{"compound": "wurtzite GaN", "space_group": "P63mc", "system": "As on N's site next to interstitial F, charge 0, spin 1/2, about Cs symmetry, nucleus: As with 1 F at 2.15 Å and 4 Ga at 2.30 to 2.40 Å, part of the defect and with the most spin", "method": "HSE06 hybrid DFT", "remark": "this charge is never the stable one; the isotropic part lacks core polarization; in a test radical the isotropic part was over 25% off the all-electron value", "principal ⁷⁵As hyperfine value (smallest in size) [MHz]": -118, "principal ⁷⁵As hyperfine value (middle in size) [MHz]": -124, "principal ⁷⁵As hyperfine value (largest in size) [MHz]": 395}
{"compound": "zinc-blende gallium arsenide", "system": "W_{Ga} defect, charge 0, spin 1/2, about D2d symmetry, nucleus: As with 4 Ga at 2.45 to 2.46 Å, 4.7 Å from the atom with the most spin, mean of 4 alike", "method": "HSE06 hybrid DFT", "remark": "the ground state is unsure; the isotropic part lacks core polarization; in a test radical the isotropic part was over 25% off the all-electron value", "principal ⁷⁵As hyperfine value (smallest in size) [MHz]": 3.83, "principal ⁷⁵As hyperfine value (middle in size) [MHz]": 4.66, "principal ⁷⁵As hyperfine value (largest in size) [MHz]": 5.75}